## rhombohedral ordered Ge0.5Si0.5C (R3m), +1.2% shear strain between [1-100] and [0001]
mBEEF results
energy relative to the unstrained cell: -0.281 meV/atom
shear stress: 1.029 GPa

## rhombohedral LaFCl2 (R3m)
rVV10 results
volume: 24 Å³ per atom

## Cd3Hg3Se2Te3S (Cm)
PET-OMAD-S (machine-learned potential) results
energy of formation: -0.3 eV per atom

## rhombohedral SrNaTeI (R3m)
r2SCAN results
hole mass (harmonic mean over directions): 0.893 m_e

## hexagonal ordered Si0.5Ge0.5 (P6_3mc)
PBE0-1/3 results
computed band gap: 2.1 eV
lab value: Si0.5Ge0.5 (alloy, amorphous): optical gap 1.43 eV (film, hydrogenated a-Si,Ge:H, about 50 at.% Ge, magnetron sputtered, Tauc plot)

## Cu2STe (P-4m2)
SCAN results
volume: 20 Å³ per atom

## Sr2RuInO6 (Fm-3m), on the lattice of Sr2RuAlO6
PBEsol results
largest spin moment on one atom: 1.551 μB

## monoclinic ZnCdMgTe3 (Cm)
PET-OMAD-S (machine-learned potential) results
shear modulus (Hill average): 15.10 GPa
Young's modulus (Hill average): 40.29 GPa
Poisson's ratio (Hill average): 0.334
longitudinal speed of sound in a polycrystal: 3.448 km/s
transverse speed of sound in a polycrystal: 1.721 km/s
elastic Debye temperature: 181.6 K